Computed values

LiBa₂CuP₂ (P6̄m2) by PBEsol (remark: doubtful: the gap is so narrow that the bands may be inverted) → electron band mass 0.47 m_e